Calculated properties

compound; symmetry; case; functional; energy of formation [eV]
Sr2Pt4GaAl3; P-4m2; neutral Pt-on-Al antisite (4-fold site), 30-atom cell, from the pure elements; PET-MAD-S 1.6 (machine-learned potential); 0.72
ZnO; P3m1, #156; neutral oxygen vacancy defect (site 2 of 5), 30-atom cell, O-rich growth conditions; MACE-MPA-0 (machine-learned potential); 4.28